Simulation summary

HSE06 hybrid DFT predicts that Au_Si in beta-Si3N4 (most stable geometry for each charge state) (remark: not checked against measurements) has a change in formation energy at a hydrostatic volume change of -1.5% (charge -3, Fermi level at the valence band top) of 309 meV, a change in formation energy at a hydrostatic volume change of +1.5% (charge -3, Fermi level at the valence band top) of -340 meV, a change in formation energy at -2% biaxial strain in the (001) plane (charge -3, Fermi level at the valence band top) of 543 meV, a change in formation energy at +2% biaxial strain in the (001) plane (charge -3, Fermi level at the valence band top) of -746 meV, a change in formation energy at -1% strain under uniaxial stress along [100] in the most favourable orientation (charge -3, Fermi level at the valence band top) of -23 meV and a change in formation energy at +1% strain under uniaxial stress along [100] in the most favourable orientation (charge -3, Fermi level at the valence band top) of -174 meV.